DFT results

* EuSeS (Cm, #8): PET-OMat-S (machine-learned potential) average volume per atom 26.5 Å3/atom